According to DFT-r2SCAN, tetragonal Ba2Pd3AuGe4 (barium palladium gold germanide) (P-4m2) has a product of resistivity and electron mean free path along the least favourable axis of 49.1 ×10⁻¹⁶ Ω m². At the DFT-r2SCAN level, orthorhombic LaPdZn2 intermetallic (Cmcm) shows a product of resistivity and electron mean free path along the least favourable axis of 24.7 ×10⁻¹⁶ Ω m². According to DFT-r2SCAN, CaNi2Sb2 (P4/nmm) has a product of resistivity and electron mean free path along the least favourable axis of 22.1 ×10⁻¹⁶ Ω m². According to DFT-r2SCAN, monoclinic Pd8Si2Sb (C2/m) has a product of resistivity and electron mean free path along the least favourable axis of 16.2 ×10⁻¹⁶ Ω m². According to DFT-r2SCAN, orthorhombic Ce2IrPdGe4 (cerium iridium palladium germanide) (Amm2) has a product of resistivity and electron mean free path along the least favourable axis of 53.6 ×10⁻¹⁶ Ω m². At the DFT-r2SCAN level, monoclinic FePd8Ag2 intermetallic (C2/m) shows a product of resistivity and electron mean free path along the least favourable axis of 17.8 ×10⁻¹⁶ Ω m² and a degree of transport spin polarisation of 57 %. According to DFT-r2SCAN, monoclinic Ca3MgZn3 intermetallic (P21/m) has a product of resistivity and electron mean free path along the least favourable axis of 26.4 ×10⁻¹⁶ Ω m². At the DFT-r2SCAN level, orthorhombic VMn2Pd5 intermetallic (Pbam) shows a product of resistivity and electron mean free path along the least favourable axis of 19.4 ×10⁻¹⁶ Ω m² and a degree of transport spin polarisation of 43 %. According to DFT-r2SCAN, hexagonal CeAgPb intermetallic (P63mc) has a product of resistivity and electron mean free path along the least favourable axis of 794 ×10⁻¹⁶ Ω m². At the r2SCAN+rVV10 level, tetragonal Sn3AsTe2 (I4/mmm) shows a product of resistivity and electron mean free path along the least favourable axis of 39.6 ×10⁻¹⁶ Ω m². At the DFT-r2SCAN level, tetragonal Rh5SnP (rhodium tin phosphide) (P4/mmm) shows a product of resistivity and electron mean free path along the least favourable axis of 11.6 ×10⁻¹⁶ Ω m². At the r2SCAN+rVV10 level, monoclinic CrNb2Te6 (chromium niobium telluride) (C2/m) shows a product of resistivity and electron mean free path along the least favourable axis of 90.7 ×10⁻¹⁶ Ω m². At the DFT-r2SCAN level, monoclinic CaPdSn4 intermetallic (P21/m) shows a product of resistivity and electron mean free path along the least favourable axis of 21.3 ×10⁻¹⁶ Ω m². At the DFT-r2SCAN level, tetragonal BaZn2GaGe (barium zinc gallium germanide) (I4mm) shows a product of resistivity and electron mean free path along the least favourable axis of 21.9 ×10⁻¹⁶ Ω m². According to DFT-r2SCAN, tetragonal CaMnCuGe2 (calcium manganese copper germanide) (I-4m2) has a product of resistivity and electron mean free path along the least favourable axis of 127 ×10⁻¹⁶ Ω m². At the DFT-r2SCAN level, Ca3LaIn4 (P4/mmm) shows a product of resistivity and electron mean free path along the least favourable axis of 22.0 ×10⁻¹⁶ Ω m².